{"formula": "Zr (zirconium)", "sg": "P6_3/mmc", "case": "Ir at a substitutional site (IrZr)", "xc": "r2SCAN", "magnetic moment on the Ir atom [μ_B]": 0, "trace of the relaxation volume tensor [Å3]": -10.9, "shortest iridium-zirconium distance [Å]": 2.66}